First-principles data

At the r2SCAN level, Cl interstitial in 1:4:1 (In:Ga:Zn) amorphous In-Ga-Zn oxide (charge -1, as a chloride ion, with Cl bonded to Ga at 2.32 Å, In at 2.61 Å) (remark: a learned potential made the glass) shows a highest harmonic wavenumber of the defect's atoms, with the host held of 273 cm-1 and a Bader charge of that Cl of -0.66 e. According to r²SCAN+rVV10//rev-vdW-DF2, CH3C(O)CHCCH2 on Al/Sc-terminated Al3Sc(111) (remark: the same calculation in rev-vdW-DF2 missed its lab check on binding energies) has a harmonic free energy of adsorption at 10 Pa (200 °C) of -1.98 eV, a harmonic free energy of adsorption at 10 Pa (300 °C) of -1.67 eV and a harmonic free energy of adsorption at 10 Pa (400 °C) of -1.36 eV. According to ωB97M-V//r²SCAN+rVV10, the ligand transfer F* + Si(CH3)4 → CH3* + SiF(CH3)3, which hands CH3 to a top Ga atom (originally bonded to 3 F and 2 O) on fluorine-passivated β-Ga2O3(010) with 11.6 fluorine atoms per nm² (lateral cell area of 1.37 nm²) (remark: r2SCAN+rVV10 missed its lab check on barriers; a lower path may exist; the product has a lower form; the surface is metastable, as it has a lower form) has an overall barrier (largest rise from any state to a later one, desorption included) of 1.57 eV. At the ωB97X-D3(BJ) level, gaseous GaCl(OH)2 (name: chlorodihydroxogallium) shows a zero-point energy of 0.785 eV, a lowest harmonic wavenumber of 146 cm-1 and a highest harmonic wavenumber of 3904 cm-1. At the B2GP-PLYP-D3(BJ)//ωB97X-D3(BJ) level, the gas-phase dissociative electron attachment e⁻ + WOF2 → WOF + F⁻ (remark: not checked against measurements) shows a thermochemical threshold energy at 0 K of 2.85 eV. At the B2GP-PLYP-D3(BJ)//ωB97X-D3(BJ) level, gaseous SiH3(OtBu) (name: (tert-butoxy)silane) (remark: not checked against measurements) shows a vertical ionization energy of 10.23 eV and an adiabatic ionization energy of 9.49 eV. According to r²SCAN-D4/SMD//B3LYP-D4, H3O⁺-mediated Sn–O bond hydrolysis in Sn(OH)3–OSn(OH)3 (SnO2 cluster model) in aqueous solution (hydrolysis in 1 M etchant with 4 extra explicit solvent waters) (remark: this method missed its lab check; the metal has fewer neighbors than in many solids, so may react far more easily than its film; the metal may hold too few waters; ωB97M-V's barriers on metals are below measured ones; forms with a further bridge, which can be much lower, were left out) has a Gibbs energy barrier at 25 °C (largest rise from the reactants or any minimum reached first) of 44.8 kJ/mol and a log10 of the Eyring rate per bond in s⁻¹ (25 °C, 1 mol/L of etchant) of 4.9. According to r²SCAN with semicore states, an O atom (bonded to 2 In and 2 Zn at 1.97 to 2.28 Å) (the higher in coupling of 2 such) in a-In-Zn-O (cation ratio In:Zn = 1:1) (quenched sample no. 1, free of defects) (remark: such values missed their lab check; a learned potential made the glass) has a quadrupole coupling C_Q of ¹⁷O of 2.60 MHz. At the RPBE level, Co_3/F-TiN(111) (full F layer on the next N sites) (most favorable adsorption geometry found, cluster unreacted with the surface) (remark: the same calculation in r2SCAN+rVV10 missed its lab check; rests on an intact structure that is metastable against reacting with the surface; a cluster changed between flat and heaped in this method; an idealized termination) shows a binding energy per atom against isolated adatoms (positive if bound) of 0.81 eV, an energy to detach one atom as an isolated adatom of 1.41 eV, an energy per atom relative to the bulk metal of 2.78 eV and a binding energy per atom against free atoms (positive if bound) of 1.57 eV. At the CCSD(T)//ωB97X-D3(BJ) level, I⁻ formation from gaseous RuO2I by electron-induced ion-pair dissociation, leaving RuO2⁺ (remark: not checked against measurements; some of this molecule's thresholds have a large triples correction) shows a thermochemical threshold energy at 0 K of 9.18 eV. At the r2SCAN level, an O atom (bonded to 3 In; 2.99 Å from the defect) at interstitial H (charge -1; as a hydroxyl; nearest metals In at 2.4 Å, In at 2.7 Å, In at 2.7 Å, In at 2.7 Å and In at 2.8 Å) in a-In-Zn-O (cation ratio In:Zn = 5:1) (remark: not checked against measurements; a learned potential made the glass; it may ionize in a larger cell; metals trap two of the electrons, and in HSE06 such forms are almost never as stable as charge +1; without the cell's charged background, about 0.2 eV higher per unit of positive charge; with the core hole its sign may differ) shows an initial-state O 1s binding-energy shift (relative to its element's mean in the defect-free film) of -0.20 eV and an initial-state O 1s binding-energy shift (relative to the same atom without the defect) of -0.21 eV. According to B2GP-PLYP-D3(BJ)//ωB97X-D3(BJ), gaseous SiBr4 (name: silicon tetrabromide) has a vertical ionization energy of 10.60 eV and an adiabatic ionization energy of 10.27 eV. According to transition-state theory on optB88-vdW//r²SCAN+rVV10, the reaction Mo(PhEt)2 → C16H19Mo* + H* (by C-H scission; Mo(PhEt)2 = bis(ethylbenzene)molybdenum) at a full inhibitor layer of pyridine (bound by pyridine → C5H4N* + ½ H2; 4.7 per nm²), less one molecule per cell, on clean W(110) (1.48 nm² supercell, gas pressure 10 Pa) (remark: not checked against measurements; a spectator ligand has slipped on or left its metal; a structure isn't fully relaxed; assumes that the H is carried off; other bonds change too; the inhibitors move aside, over an unknown barrier; with estimated vibrations) has a log10 of the net rate per site in s⁻¹, ignoring competing reactions (150 °C) of -0.2, a log10 of the net rate per site in s⁻¹, ignoring competing reactions (250 °C) of -0.6 and a log10 of the net rate per site in s⁻¹, ignoring competing reactions (350 °C) of -0.9. According to rev-vdW-DF2, RhH(PF3)4 adsorbed on Si-terminated MnP-type RhSi(011) (axes b < a < c) precovered with 5.1 I per nm² (simulation cell of 1.58 nm² in the surface plane) (remark: this method missed its lab check on clean surfaces; the search may have missed a lower arrangement of the layer) has an adsorption energy (negative if bound) of -0.43 eV and a change in adsorption energy from the clean surface (positive if weaker) of 0.20 eV. At the r2SCAN level, HfO2 (space group P21/c) (baddeleyite structure, axes a < b < c, β = 100°, in shear on (011) along [100], other stresses relaxed) shows a strain energy (at 1.4% shear strain) of 0.8 meV/atom, a strain energy (at 3.5% shear strain) of 4.9 meV/atom, a strain energy (at 7% shear strain) of 19.0 meV/atom, a strain energy (at 8.8% shear strain) of 29.3 meV/atom, a strain energy (at 10.5% shear strain) of 41.6 meV/atom and a strain energy (at 11.4% shear strain) of 48.2 meV/atom. According to ωB97X-D3(BJ), gaseous TaOI (name: iodooxotantalum) (remark: a ground state's spin is unsure) has a harmonic wavenumber (mode 1 of 3 in ascending order) of 133 cm-1, a harmonic wavenumber (mode 2 of 3 in ascending order) of 224 cm-1 and a harmonic wavenumber (mode 3 of 3 in ascending order) of 1033 cm-1.